Computed values

compound & symmetry & case & method & remark & result \\
\hline
double perovskite Ba2FeMoO6 & Fm-3m & - & SevenNet-0 (machine-learned potential) & without LO-TO splitting & ω_max(Γ) 745 cm-1 \\
ordered InAs0.5Sb0.5 & P-4m2 & under 4.5 GPa pressure & DFT (r2SCAN) & - & mean atomic volume 29.5 A^3/atom \\